Simulation summary

amorphous In-Ga oxide (In:Ga = 1:2), O atom (bonded to 1 In and 2 Ga; 3.33 Å from the defect) at interstitial H (charge -1; as a hydroxyl; nearest metals In at 2.6 Å, In at 2.7 Å, Ga at 2.9 Å, Ga at 3.0 Å and Ga at 3.2 Å) / LAK on r2SCAN geometries (remark: such values missed their lab check; a learned potential made the glass; metals trap two of the electrons, and in HSE06 such forms are almost never as stable as charge +1; includes a lasting rearrangement of the glass) / quadrupole coupling C_Q of ¹⁷O 4.63 MHz
F at the Cu(111)/α-quartz SiO<sub>2</sub>(0001) coincidence interface with O-terminated SiO<sub>2</sub>, substituting on the most compressed Cu site, one solute atom per 0.66 nm², matched at 4:1 surface cells, rotated by 0°, SiO2 strained by 2.8% and 2.8% / r²SCAN (remark: not checked against measurements; an idealized interface, with no sites tried inside the SiO2) / segregation energy from a substitutional site in bulk Cu (negative if bound) -0.05 eV
Ta [Im-3m, No. 229], Cl in an interstitial position (Cl<sub>i</sub>) / LAK + defect scattering theory / residual resistivity in the dilute limit 8.62 μΩ cm per at.%
CoSi<sub>2</sub>, densely packed, square-faceted A step on the (111) facet, fluorite structure, unreconstructed, terrace ending in a whole Si-Co-Si layer, one layer high, from the vicinal (113) surface with terraces 5.4 Å wide, second lowest-energy edge termination in PBEsol at midway chemical potentials, whose least coordinated atom is Si with 5 neighbours, stoichiometric / r2SCAN+rVV10 on rescaled PBEsol geometries (remark: such dipoles came out smaller than the few measured ones) / step dipole moment per period (positive if it lowers the work function) 0.162 D
gas-phase dissociative electron attachment e⁻ + Nb(NtBu)H2 → Nb(NtBu)H⁻ + H / r2SCAN-D4//ωB97X-D3(BJ) (remark: not checked against measurements; a ground state's spin is unsure) / thermochemical threshold energy at 0 K 2.14 eV
F on O's site in amorphous In-Zn oxide (In:Zn = 1:3) / HSE06 (relaxed in HSE06) (remark: a learned potential made the glass; not checked against measurements; some sites trap no further electrons; some of its traps are shallow in r2SCAN, and may ionise in a larger cell) / standard deviation over sites of the transition level (+1/-1) 0.49 eV
OH-terminated amorphous Al<sub>2</sub>O<sub>3</sub> (7.2 OH nm⁻²), reaction Mo(CO)6 → Mo(CO)5* + CO at a full inhibitor layer of bis(dimethylamino)dimethylsilane (bound by SiMe2(NMe2)2 + H* → SiC4H12N* + C2H7N; 1.8 per nm²), less one molecule per cell,, 1.11 nm² cell, gas at 10 Pa / transition-state theory on rev-vdW-DF2//r2SCAN+rVV10 (remark: not checked against measurements; an unconfirmed saddle; one patch of a glass that a learned potential made; the slab has a lower form; with estimated vibrations) / log10 of the net rate per site in s⁻¹, ignoring competing reactions (150 °C) -7.1 / log10 of the net rate per site in s⁻¹, ignoring competing reactions (250 °C) -5.9 / log10 of the net rate per site in s⁻¹, ignoring competing reactions (350 °C) -5.0
clean Cu(111), reaction SiMe2(NMe2)2 → SiMe2(NMe2)* + NMe2* (SiMe2(NMe2)2 = bis(dimethylamino)dimethylsilane), 0.88 nm² cell, gas at 10 Pa / transition-state theory on optB88-vdW//r2SCAN+rVV10 (remark: r2SCAN+rVV10 missed its lab check on sticking probabilities; a lower path may exist; crowded by its periodic images; the product can fall back, so it assumes a further step that takes 1 s; with estimated vibrations) / log10 of the net rate per site in s⁻¹, ignoring competing reactions (150 °C) -13.1 / log10 of the net rate per site in s⁻¹, ignoring competing reactions (250 °C) -13.5 / log10 of the net rate per site in s⁻¹, ignoring competing reactions (350 °C) -13.7 / log10 of the net rate per site in s⁻¹, ignoring competing reactions (450 °C) -13.8
gas-phase reaction Ga(Me-amd)3 → Ga(Me-amd)2 + Me-amd, Me-amd: N,N'-dimethylacetamidinato / a collision-limit estimate on ωB97M-V//PBE0-D3(BJ) (remark: not checked against measurements) / log10 of an upper bound on the high-pressure rate constant in s⁻¹ (200 °C) -19.1 / log10 of an upper bound on the high-pressure rate constant in s⁻¹ (300 °C) -12.1 / log10 of an upper bound on the high-pressure rate constant in s⁻¹ (400 °C) -7.2
amorphous oxide with a metal composition of In:Ga:Zn = 4:2:3, O atom (bonded to 2 In and 1 Ga; 3.14 Å from the defect) at an O vacancy holding one H (charge -1; as H on metal; the missing O was bonded to 1 In, 1 Ga and 2 Zn; nearest metals Zn at 1.6 Å, In at 2.0 Å, In at 2.2 Å, Zn at 2.3 Å and Ga at 3.0 Å) / r²SCAN (remark: such values missed their lab check; a learned potential made the glass; it may ionize in a larger cell; metals trap two of the electrons, and in HSE06 such forms are almost never as stable as charge +1) / quadrupole coupling C_Q of ¹⁷O 5.82 MHz / field-gradient asymmetry η 0.37
aqueous cleavage of the Si-O bond of Si(OH)-O at a corner of the cage Si4O6, whose other corners bear H (a cluster model of SiO2) by water, 3 further explicit waters, in pure water, an alternative to the lowest path found, associative path / r2SCAN-D4/SMD//B3LYP-D4 (remark: this method missed its lab check) / Gibbs energy barrier at 25 °C (largest rise from the reactants or any minimum reached first) 57.8 kJ/mol
single-layer SnTe with the SnS-type structure, relaxed from a polar start / PBEsol (remark: not checked against measurements; it has no polar well) / lattice constant along the armchair axis 4.473 Å / lattice constant along the zigzag axis 4.473 Å / thickness between its outer atomic planes 3.15 Å / polar displacement of the metals along the armchair axis 0.000 Å
cleavage of the Si–F bond in the Si(SiH<sub>3</sub>)<sub>3</sub>–F cluster model of halogen-etched silicon by OH⁻ in aqueous solution, 1 further explicit water, etchant at 1 mol/L, associative path / DLPNO-CCSD(T)/CBS//B3LYP-D4 plus ωB97M-V/SMD solvation (remark: this method missed its lab check; rough, as its top isn't a saddle; with so few waters the separated reactants lie too high, so the etchant seems too reactive) / Gibbs energy barrier at 25 °C (largest rise from the reactants or any minimum reached first) 33.0 kJ/mol / log10 of the Eyring rate per bond in s⁻¹ (25 °C, 1 mol/L of etchant) 7.0
reaction of the F⁻ anion with SiF<sub>3</sub>–OSi(OH)F<sub>2</sub> (model compound for SiO<sub>2</sub>) that cleaves the Si–O linkage in water, 3 further explicit waters, etchant at 1 mol/L, associative path / r2SCAN-D4/SMD//B3LYP-D4 (remark: this method missed its lab check) / Gibbs energy of the reactant complex relative to the separated reactants (25 °C) -1.9 kJ/mol / Gibbs energy of the first intermediate relative to the separated reactants (adduct, 25 °C) -47.0 kJ/mol / Gibbs energy of the second transition state relative to the separated reactants (Si-F forms and H transfer, 25 °C) -5.7 kJ/mol / Gibbs energy of the second intermediate relative to the separated reactants (adduct, 25 °C) -11.9 kJ/mol / Gibbs energy of the third intermediate relative to the separated reactants (adduct, 25 °C) -28.4 kJ/mol / Gibbs energy of the product complex relative to the separated reactants (25 °C) -49.4 kJ/mol
the reaction cyclo[CCHCHCHCHCH]* + O* → cyclo[CCCHCHCHCH]* + OH* on Ir(211) / harmonic transition-state theory on RPBE//rev-vdW-DF2 / log10 of the forward rate constant in s⁻¹ (200 °C, per site at unit coverages) -2.6 / log10 of the forward rate constant in s⁻¹ (300 °C, per site at unit coverages) 0.1 / log10 of the forward rate constant in s⁻¹ (400 °C, per site at unit coverages) 2.1 / log10 of the backward rate constant in s⁻¹ (300 °C, per site at unit coverages) 0.1
reaction in water with HF and Si(OH)<sub>2</sub>(NH<sub>2</sub>)(N(SiH<sub>3</sub>)<sub>2</sub>) as reactants and SiF(OH)<sub>2</sub>(NH<sub>2</sub>) and SiH<sub>3</sub>(NHSiH<sub>3</sub>) as products, undissociated molecules at 1 mol/L in pure water, no explicit solvent / ωB97M-V/SMD//B3LYP-D4 (remark: checked against only a few measurements; the continuum hydrates HF too weakly) / Gibbs energy of reaction at 25 °C -78.3 kJ/mol / electronic energy of reaction -65.5 kJ/mol